Simulation summary

compound & case & theory & total energy with respect to the P31c structure [meV atom⁻¹] \\
\hline
beta-Si$_3$N$_4$ & P63/m starting geometry & MACE-MPA-0+D3(BJ) (machine-learned potential) & -8.99 \\